1. triclinic CaAgF5 (P-1, #2): r2SCAN mean Bader charge (Ag) 1.54 e, mean Bader charge (Ca) 1.70 e, mean Bader charge (F) -0.65 e
2. KSr3IrO6 (R-3c): r2SCAN mean Bader charge (K) 0.77 e, mean Bader charge (Sr) 1.60 e, mean Bader charge (Ir) 1.89 e, mean Bader charge (O) -1.24 e
3. tetragonal YCuMg14O16 (P4/mmm, #123): r2SCAN mean Bader charge (Y) 2.14 e, mean Bader charge (Cu) 0.62 e, mean Bader charge (Mg) 1.74 e, mean Bader charge (O) -1.70 e
4. orthorhombic SrLaAgTeS2 (Cmcm, #63): r2SCAN+rVV10 mean Bader charge (Ag) 0.07 e, mean Bader charge (Sr) 1.54 e, mean Bader charge (La) 1.85 e, mean Bader charge (Te) -0.98 e, mean Bader charge (S) -1.24 e
5. orthorhombic C5H11NO2 (Pnma, #62): r2SCAN+rVV10 mean Bader charge (C) 0.53 e, mean Bader charge (H) 0.09 e, mean Bader charge (O) -1.29 e, mean Bader charge (N) -1.04 e
6. tetragonal SrNiRuB2 (I-4m2, #119): r2SCAN mean Bader charge (Sr) 1.41 e, mean Bader charge (Ni) -0.07 e, mean Bader charge (Ru) -0.43 e, mean Bader charge (B) -0.45 e
7. MgAg2Zn2 (C2/m): r2SCAN mean Bader charge (Mg) 1.58 e, mean Bader charge (Ag) -0.67 e, mean Bader charge (Zn) -0.11 e
8. Ti8AgZn3 (P4/mmm): r2SCAN mean Bader charge (Ag) -1.06 e, mean Bader charge (Zn) -1.13 e
9. triclinic AuGaSn (P-1, #2): r2SCAN mean Bader charge (Au) -0.90 e, mean Bader charge (Ga) 0.39 e, mean Bader charge (Sn) 0.52 e
10. La3Ni2Sn3 (Cmcm): r2SCAN mean Bader charge (La) 1.38 e, mean Bader charge (Ni) -0.75 e, mean Bader charge (Sn) -0.89 e
11. triclinic GdAl22O34 (P-1, #2): r2SCAN mean Bader charge (Gd) 1.65 e, mean Bader charge (Al) 2.58 e, mean Bader charge (O) -1.72 e
12. monoclinic Cs2CuI3 (C2/c, #15): r2SCAN+rVV10 mean Bader charge (Cs) 0.81 e, mean Bader charge (Cu) 0.32 e, mean Bader charge (I) -0.65 e